- Pd2Sn2Te5Se3 [P1]: HSE (remark: doubtful: it includes the strain energy of another functional's geometry) enthalpy of mixing ΔH_mix from the P21/c end members PdSnSe4 and PdSnTe4 17.17 meV per atom